DFT results

At the r²SCAN+D3(BJ)-ATM level, YInSe3 [Pnma, no. 62] shows a lowest optical phonon at the zone centre (negative if imaginary) of -41.33 cm⁻¹, a mean electronic relative permittivity of 9.111 and a long-wavelength refractive index (mean over directions) of 3.018.
According to PET-OMAD-S (machine-learned potential), BeCdSi2As4 [I-4] (-1.5% uniaxial strain along [001]) has a lowest optical phonon at the zone centre (negative if imaginary) of 70.75 cm⁻¹.
According to PBEsol, Ta2NiIrPt2Zn2 [C222, no. 21] (+1.6% biaxial strain in the (001) plane) has a lowest optical phonon at the zone centre (negative if imaginary) of 61.87 cm⁻¹.
At the rVV10 level, MgTaVO2F8 [Cm, no. 8] shows a lowest optical phonon at the zone centre (negative if imaginary) of 42.28 cm⁻¹.
According to HSE06, AgCd2AlTe4 [I-42m, no. 121] (+3% biaxial strain in the (001) plane, other dimensions held) has a lowest optical phonon at the zone centre (negative if imaginary) of 38.37 cm⁻¹.
According to PBEsol, SrYAl4 [F-43m] (+1% biaxial strain in the (110) plane) has a lowest optical phonon at the zone centre (negative if imaginary) of 135.1 cm⁻¹.
At the MACE-MPA-0 (machine-learned potential) level, MoB [I41/amd, no. 141] (-0.8% biaxial strain in the (100) plane) shows a lowest optical phonon at the zone centre (negative if imaginary) of 148.5 cm⁻¹.
According to PBEsol, YHfN2 [R-3m, no. 166] has a lowest optical phonon at the zone centre (negative if imaginary) of 141.5 cm⁻¹.
At the PBEsol level, Al2B3N5 [I-4m2, no. 119] shows a lowest optical phonon at the zone centre (negative if imaginary) of 206.0 cm⁻¹, a mean electronic relative permittivity of 4.813, a long-wavelength refractive index (mean over directions) of 2.194 and a birefringence (extraordinary less ordinary index) of -0.015.
At the MACE-MPA-0 (machine-learned potential) level, BaNbCuAs2 [I-4m2] shows a lowest optical phonon at the zone centre (negative if imaginary) of 68.10 cm⁻¹.
According to r2SCAN, ScPtLi2 [P4/mmm, no. 123] (at 10 GPa) has a lowest optical phonon at the zone centre (negative if imaginary) of 107.2 cm⁻¹.
At the SevenNet-l3i5+D3(BJ) (machine-learned potential) level, NaGeSb [R3m] (remark: doubtful: it relaxed to a cell whose proportions differ from the given one's by over 8%) shows a lowest optical phonon at the zone centre (negative if imaginary) of 96.20 cm⁻¹.
According to r2SCAN, FeCo2AlC [P4/mmm, no. 123] (+2% biaxial strain in the (100) plane) has a lowest optical phonon at the zone centre (negative if imaginary) of 83.49 cm⁻¹.
According to MACE-MPA-0 (machine-learned potential), Y3SbBi2 [P-3m1, no. 164] has a lowest optical phonon at the zone centre (negative if imaginary) of 66.77 cm⁻¹.
According to BLYP, BaMgCd [P-6m2] (remark: doubtful: it relaxed to a cell whose proportions differ from the given one's by over 8%) has a lowest optical phonon at the zone centre (negative if imaginary) of 67.81 cm⁻¹.
According to N12, HgPbS2 [P-4m2, no. 115] (at 0.5 GPa) has a lowest optical phonon at the zone centre (negative if imaginary) of 30.18 cm⁻¹.
At the PET-MAD-S 1.6 (machine-learned potential) level, Cs2InScS4 [P-3m1, no. 164] shows a lowest optical phonon at the zone centre (negative if imaginary) of 43.50 cm⁻¹.
According to SevenNet-l3i5 (machine-learned potential), 15R-SiC [R3m] (-0.8% uniaxial strain along [11-20]) has a lowest optical phonon at the zone centre (negative if imaginary) of 141.1 cm⁻¹.
At the HSE06+D3(BJ) level, ZrOHI [R-3m, no. 166] shows a lowest optical phonon at the zone centre (negative if imaginary) of 62.18 cm⁻¹.
According to r2SCAN, AuZnIn [F-43m, no. 216] has a lowest optical phonon at the zone centre (negative if imaginary) of 114.1 cm⁻¹ and an electrons' mean free path at 300 K of 12.56 nm.
According to PBEsol, WCuIrRh [I-4m2, no. 119] has a lowest optical phonon at the zone centre (negative if imaginary) of 135.8 cm⁻¹.
At the r2SCAN level, NbCuNi6 [Cmmm] shows a lowest optical phonon at the zone centre (negative if imaginary) of 88.34 cm⁻¹.
At the MACE-MPA-0 (machine-learned potential) level, CdZn3Se3Te [Cm, no. 8] (-1.5% uniaxial strain along [001]) shows a lowest optical phonon at the zone centre (negative if imaginary) of 29.69 cm⁻¹.
According to SevenNet-0 (machine-learned potential), SrMgO2 [P3121, no. 152] (on the lattice of BaMgO2) has a lowest optical phonon at the zone centre (negative if imaginary) of 53.36 cm⁻¹.
At the r2SCAN level, Ga3Al2P4N [R3m, no. 160] shows a lowest optical phonon at the zone centre (negative if imaginary) of 62.01 cm⁻¹.
At the PBEsol level, NbIrPb [F-43m] shows a lowest optical phonon at the zone centre (negative if imaginary) of 157.8 cm⁻¹, a mean lattice thermal conductivity at 300 K of 12.05 W/(m K), a mean lattice thermal conductivity at 300 K with a single isotope of each element of 12.09 W/(m K) and a birefringence (extraordinary less ordinary index) of 0.000.
According to PBEsol, MoFeCoPb [F-43m, no. 216] (on the lattice of CrFeCoPb) has a lowest optical phonon at the zone centre (negative if imaginary) of 164.5 cm⁻¹.
According to PET-OMat-S (machine-learned potential), MoP [P-6m2, no. 187] has a lowest optical phonon at the zone centre (negative if imaginary) of 372.1 cm⁻¹.
According to HSE06, ZrAuAl2 [P4/mmm, no. 123] has a lowest optical phonon at the zone centre (negative if imaginary) of 87.20 cm⁻¹.
According to HISS, Nb2RuCu [P4/mmm, no. 123] has a lowest optical phonon at the zone centre (negative if imaginary) of 141.3 cm⁻¹.
According to PBEsol, La2Zn2PSbO2 [P4mm, no. 99] (+1.5% uniaxial strain along [100]) has a lowest optical phonon at the zone centre (negative if imaginary) of 60.79 cm⁻¹.
At the r²SCAN+rVV10 level, TiMo2S4Se2 [P-3m1, no. 164] shows a lowest optical phonon at the zone centre (negative if imaginary) of 23.61 cm⁻¹.